{"formula": "CaHBr (001) (P4/nmm)/SmSF (001) (P4/nmm) interface", "xc": "r²SCAN+rVV10 with HSE06 band edges", "remark": "4f levels left out", "valence offset (film less substrate) [eV]": -0.642, "conduction offset (film less substrate) [eV]": 2.47}
{"formula": "InSe (0001) (P63/mmc)/KErTe2 (0001) (R-3m) interface", "xc": "r²SCAN+rVV10 with HSE06 band edges", "remark": "4f levels left out", "valence offset (film less substrate) [eV]": -1.72, "conduction offset (film less substrate) [eV]": -2.25}